First-principles data

YMgCu4 (space group F-43m), r2SCAN structure
functional: r2SCAN + SOC + Boltzmann transport with a constant mean free path
remark: the same calculation in r2SCAN missed its lab check
apparent Hall density at T = 295 K based on the magnitude of the average R<sub>H</sub>: 8.01 ×10²² cm⁻³
Hall mobility per nm of mean free path at 295 K: 0.591 cm²/(V s)

model of the native oxide film on cobalt, wurtzite CoO(0001) with bridging OH at a surface density of 5.7 nm⁻², HfCl4 adsorbed on a full inhibitor layer of acetic acid (bound by AcOH + OH* → C2H3O2* + H2O; 5.7 per nm²), less one molecule per cell,, 1.40 nm² supercell
functional: transition-state theory on HSE06-D3(BJ)//r2SCAN+rVV10
remark: not checked against measurements; with estimated vibrations
Arrhenius parameter E<sub>a</sub> of molecular desorption at 250 °C: 2.16 eV
log10 of the molecular desorption rate constant in s⁻¹ at 150 °C: -7.8
log10 of the molecular desorption rate constant in s⁻¹ at 250 °C: -2.8
log10 of the molecular desorption rate constant in s⁻¹ at 350 °C: 0.5

a-InGaZnO (In:Ga:Zn = 2:1:1), O atom (bonded to 3 In and 1 Zn; 2.66 Å from the defect) at interstitial H (charge -1; as H on metal; nearest metals In at 1.9 Å, In at 1.9 Å, In at 2.9 Å, Zn at 3.3 Å and Ga at 3.4 Å)
functional: HSE06 on r2SCAN geometries
remark: such values missed their lab check; a learned potential made the glass; usually not the lowest form at this charge; the sign means little, as η is near 1
¹⁷O quadrupole coupling C_Q (eQV_zz/h): -2.74 MHz

AlN:Zn,Mo (6.25 and 2.08 cat%, respectively), layered hexagonal structure with the layers fixed flat, fully relaxed Al<sub>44</sub>Zn<sub>3</sub>MoN<sub>48</sub> supercell, one special quasi-random structure
functional: r2SCAN
remark: not checked against measurements
energy relative to the wurtzite-type (B4) structure: 215.8 meV per formula unit

diamond cubic Si (space group Fd-3m), Ga on Si's site next to In on Si's site, charge -1, spin 1/2, about C3v symmetry, nucleus: Si with 4 Si at 2.35 to 2.36 Å, 7.94 Å from the atom with the most spin, mean of 3 alike
functional: HSE06
local spin population from Voronoi analysis: 0.012 electrons
PAW-sphere s spin population of the atom: 0.001 electrons
integrated p spin density inside the atomic PAW sphere: 0.004 electrons

Ir (space group Fm-3m), (243) surface, unreconstructed, vicinal to (111)
functional: r2SCAN+rVV10 on rescaled PBEsol geometries
remark: not checked against measurements
vacuum work function: 5.28 eV
measured: Ir (fcc, Fm-3m): work function 5.3 eV (polycrystal)

a-SiO<sub>2</sub> with 4.1 surface OH sites per nm², band of the O-H stretch of hydrogen-bonded OH bonded to Si (the higher in wavenumber of 2 such; one mode per cell) at the reacting site before the step O-SiHCl2* + H2O → O-SiHCl(OH)* + HCl (earlier: SiHCl3 binds at O-H and loses Cl as HCl), cell area 1.5 nm²
functional: r2SCAN+rVV10
remark: not checked against measurements; one small patch, and a learned potential made the glass
infrared band strength per cell for out-of-plane polarisation: 18 km/mol

low-density non-crystalline InGaZnO<sub>4</sub> (mass density 5.53 g/cm³), Zn atom (bonded to 4 O; 3.74 Å from the defect) at interstitial H (charge -1; as a hydroxyl; nearest metals Ga at 2.3 Å, Zn at 2.4 Å, Zn at 2.7 Å, Ga at 2.8 Å and In at 2.9 Å)
functional: r2SCAN
remark: not checked against measurements; a learned potential made the glass; metals trap two of the electrons, and in HSE06 such forms are almost never as stable as charge +1; without the cell's charged background, about 0.2 eV higher per unit of positive charge; with the core hole its sign may differ
initial-state chemical shift of the Zn 1s binding energy from its mean in the defect-free film: 0.22 eV
initial-state ΔBE(Zn 1s) vs. the same atom without the defect: 0.54 eV

reaction CH3NH2* → CH2NH2* + H* on Si-terminated ZrSi2(021) (axes c < a < b)
functional: rev-vdW-DF2
remark: not checked against measurements
energy of reaction with all species adsorbed separately: -0.67 eV

single Mo atom on a freestanding h-BN monolayer with a tetravacancy made by removing one nitrogen atom and its three nearest neighbours, landing site, 68 atoms in the sheet supercell
functional: HSE06+rVV10 on r2SCAN+rVV10 geometries
ε<sub>HOMO</sub> relative to E<sub>vac</sub> on the atom's side: -6.48 eV
LUMO energy referenced to vacuum at the atom-bearing face: -4.72 eV

a-InGaZnO (In:Ga:Zn = 2:1:2), In atom (bonded to 5 O; 2.52 Å from the defect) at an O vacancy holding one H (charge -1; as H on metal; the missing O was bonded to 1 In, 1 Ga and 2 Zn; nearest metals Ga at 1.5 Å, In at 1.9 Å, Zn at 2.2 Å, In at 3.0 Å and In at 3.6 Å)
functional: r2SCAN
remark: not checked against measurements; a learned potential made the glass; metals trap two of the electrons, and in HSE06 such forms are almost never as stable as charge +1; without the cell's charged background, about 0.2 eV higher per unit of positive charge; with the core hole its sign may differ
initial-state chemical shift of the In 1s binding energy from its mean in the defect-free film: 0.29 eV
initial-state ΔBE(In 1s) vs. the same atom without the defect: 0.08 eV

ordered Ge<sub>0.25</sub>Si<sub>0.75</sub> (space group #115), interstitial Fe, atomically ordered alloy
functional: r2SCAN
Fe–Si nearest-neighbour bond length for charge +1: 2.43 Å
Fe–Si nearest-neighbour bond length for charge 0: 2.36 Å